DFT results

## Cd3IrO6 (Ia-3)
HSE06 results
theoretical min. direct gap: 1.68 eV

## monoclinic O6 Sn1 Ti2 (#13)
r2SCAN+rVV10 results
theoretical min. direct gap: 3.30 eV

## monoclinic O5 Sn2 V1 (#14)
r2SCAN+U+rVV10 results
theoretical min. direct gap: 1.01 eV

## Li2GeIrO6 (P2/c)
HSE06 results
theoretical min. direct gap: 1.72 eV

## Al2Te5 (C2/m)
HSE06 results
theoretical min. direct gap: 1.85 eV

## hexagonal Ga1 N5 Si3 (#174)
r2SCAN results
theoretical min. direct gap: 1.96 eV

## orthorhombic Be26 P16 Si3 (#21)
HSE06 results
theoretical min. direct gap: 0.82 eV

## orthorhombic Ni1 O6 Sn1 Zr1 (#29)
r2SCAN+U+rVV10 results
theoretical min. direct gap: 1.12 eV

## orthorhombic Fe1 N6 Ta3 (#62)
r2SCAN results
theoretical min. direct gap: 1.16 eV

## Zn7Fe2O10 (R3m)
r2SCANh results
theoretical min. direct gap: 2.57 eV
density ρ: 5.58 g/cm^3
signed distance to the hull of all other phases (positive above): 32 meV/atom

## rock-salt BaS (#225)
r2SCAN results
theoretical min. direct gap: 2.70 eV
lab value: smallest direct gap 3.94 eV (NaCl structure, 2 K, at X)

## trigonal Bi1 F1 O5 Po2 (#156)
HSE06 results
theoretical min. direct gap: 3.33 eV

## tetragonal Cr1 Mo1 O6 Ti1 (#102)
r2SCANh results
theoretical min. direct gap: 1.21 eV
density ρ: 5.17 g/cm^3

## CaTi(BO3)2 (R-3)
HSE06 results
theoretical min. direct gap: 4.91 eV

## trigonal Ga2 Se3 (#156)
r2SCAN+rVV10 results
theoretical min. direct gap: 1.51 eV
lab value: Ga2 Se3 (α, sphalerite, F-43m): smallest direct gap 2.1 eV

## AlPO4 (P-4m2)
r2SCAN results
theoretical min. direct gap: 6.01 eV